According to RPBE//rev-vdW-DF2, the reaction RuCp2* + O* → Ru(cyclo[CCHCHCHCH])(Cp)* + OH* on Ru(0001) precovered with 10.1 O per nm² (1.59 nm² cell) (remark: the barrier may be too high, as the path starts above the reactants' lowest state) has an activation energy relative to the separately adsorbed reactants of 1.96 eV.
At the r2SCAN+rVV10//rev-vdW-DF2 level, Al(N(CH3)2)2(a) + ZrBr4(a) → Al(N(CH3)2)2Br(a) + ZrBr3(a) on Al-terminated D023-ZrAl3 (110) (remark: the same calculation in rev-vdW-DF2 missed its lab check) shows an activation energy relative to the separately adsorbed reactants of 0.67 eV.
According to r2SCAN+rVV10//rev-vdW-DF2, the conversion of surface-bound RhCl(PF3)2 and Al(CH3)2 into surface-bound Al(CH3)2Cl and Rh(PF3)2 on Rh(100) (remark: the same calculation in rev-vdW-DF2 missed its lab check; a bond is so stretched that an adsorbate may be little more than its pieces) has an activation energy relative to the separately adsorbed reactants of 0.41 eV.
At the RPBE//rev-vdW-DF2 level, the reaction Ru(Me-amd)2* + H* → Ru(Me-amd)* + HMe-amd* on Al/Ru-terminated RuAl(110) (HMe-amd: N,N'-dimethylacetamidine, Me-amd: N,N'-dimethylacetamidinate) (remark: the saddle is only one stage's, and another may be higher; the barrier may be far too high, as the path may not begin at the reactant's lowest pose; DFT didn't follow the whole path) shows an activation energy relative to the separately adsorbed reactants of 2.56 eV.
At the RPBE//rev-vdW-DF2 level, the CH3C(O)CHC(CH2)O* + O* → CH2C(O)CHC(CH2)O* + OH* step on the (100) surface of Ir shows an activation energy relative to the separately adsorbed reactants of 0.77 eV.
According to optB88-vdW//rev-vdW-DF2, oxygen-assisted abstraction CH3CH2OH* + O* → CH3CH2O* + OH* on Mo(110) precovered with 10.7 O per nm² (1.12 nm² surface supercell) (remark: the same calculation in rev-vdW-DF2 missed its lab check on clean surfaces' barriers; the layer has a lower arrangement that the search missed; the layer rearranges into a higher form than its reference, and a lower one may exist) has an activation energy relative to the separately adsorbed reactants of 0.66 eV, a reverse reaction barrier with respect to separately adsorbed products of 1.35 eV and a transition-state energy relative to that on the clean surface, both referenced to the gas phase of 0.75 eV.
According to optB88-vdW//rev-vdW-DF2, the WBr5* + B* → WBr4* + BBr* step on the (110) surface of W (remark: the same calculation in rev-vdW-DF2 missed its lab check; close to its periodic image, so may depend on the cell's size; the path's real top is probably higher; only an estimate, as no saddle converged; further bonds break past the saddle) has an activation energy relative to the separately adsorbed reactants of 0.41 eV.
According to r2SCAN+rVV10//rev-vdW-DF2, the surface reaction HfBr4* + SiCl3* → HfBr3* + SiBrCl3* on the Si-terminated HfSi(210) surface (axes b < c < a) (remark: the same calculation in rev-vdW-DF2 missed its lab check; only an estimate, as no saddle converged; the top lies below the separated reactants or products) has an activation energy relative to the separately adsorbed reactants of 1.93 eV.